| Formula | Symmetry | Theory | Volume [Å³/atom] |
|---|---|---|---|
| Sc2C3N6 | R-3c | PET-OMAD-S (machine-learned potential) | 13.4 |